{"compound": "rhombohedral Cu2SnBr6", "space_group": "#148", "method": "r2SCAN+D3(BJ)-ATM", "remark": "doubtful", "orientationally averaged effective hole mass (harmonic average) [mₑ]": 2.875}
{"compound": "SiCO4", "space_group": "P1", "method": "N12", "remark": "doubtful", "orientationally averaged effective hole mass (harmonic average) [mₑ]": 4.375}
{"compound": "Lu4SiGe3O14", "space_group": "R-3m", "method": "r2SCAN+D3(BJ)", "orientationally averaged effective hole mass (harmonic average) [mₑ]": 1.551}
{"compound": "orthorhombic Rb2AgF3", "space_group": "#71", "method": "r2SCAN", "remark": "doubtful", "orientationally averaged effective hole mass (harmonic average) [mₑ]": 5.155}
{"compound": "monoclinic CaAsH", "space_group": "#11", "method": "rSCAN", "orientationally averaged effective hole mass (harmonic average) [mₑ]": 0.279}
{"compound": "rhombohedral Ga4AlBN6", "space_group": "#146", "method": "r2SCAN", "orientationally averaged effective hole mass (harmonic average) [mₑ]": 0.704}
{"compound": "monoclinic Ga4AlAs3N2", "space_group": "#5", "method": "r2SCAN+D4", "orientationally averaged effective hole mass (harmonic average) [mₑ]": 0.881}
{"compound": "rhombohedral CaSrSeTe", "space_group": "#160", "method": "SCAN", "orientationally averaged effective hole mass (harmonic average) [mₑ]": 0.420}
{"compound": "Be4ZnCd3Se8", "space_group": "P1", "method": "r2SCAN", "orientationally averaged effective hole mass (harmonic average) [mₑ]": 0.428, "highest Gamma-point phonon wavenumber of the calculated cell [1/cm]": 507.2, "mixing enthalpy with respect to Pna21 BeZnSe2 and Pna21 BeCdSe2 [meV/atom]": 6.037}
{"compound": "trigonal PbAl2ZrO6", "space_group": "#164", "method": "r2SCAN+rVV10", "orientationally averaged effective hole mass (harmonic average) [mₑ]": 1.491}
{"compound": "rhombohedral KFeO3", "space_group": "#146", "method": "PBEsol", "orientationally averaged effective hole mass (harmonic average) [mₑ]": 6.729, "Voigt–Reuss–Hill shear modulus [GPa]": 38.58, "Young's modulus E in the Hill approximation [GPa]": 99.26, "maximum atom-resolved spin moment [μ_B]": 2.054, "Hill-averaged Poisson ratio": 0.286}
{"compound": "ilmenite-type CaPbO3", "space_group": "#148", "method": "LDA", "remark": "doubtful", "orientationally averaged effective hole mass (harmonic average) [mₑ]": 2.063}
{"compound": "tetragonal MgCd2HgTe4", "space_group": "#121", "method": "r2SCAN", "orientationally averaged effective hole mass (harmonic average) [mₑ]": 0.236}
{"compound": "trigonal InSnCrF6", "space_group": "#143", "method": "LDA", "remark": "doubtful", "orientationally averaged effective hole mass (harmonic average) [mₑ]": 6.884}
{"compound": "orthorhombic MgPtO3", "space_group": "#63", "method": "PBEsol", "remark": "doubtful", "orientationally averaged effective hole mass (harmonic average) [mₑ]": 1.778}
{"compound": "tetragonal YVS4", "space_group": "#88", "method": "r2SCAN", "orientationally averaged effective hole mass (harmonic average) [mₑ]": 1.354}